- Fe6SiB2 (P-62m, hexagonal): r²SCAN G 107 GPa, Young's modulus E 276 GPa
- Sr3GeO5 (I4cm, tetragonal): HSE06 computed min. direct gap 4.47 eV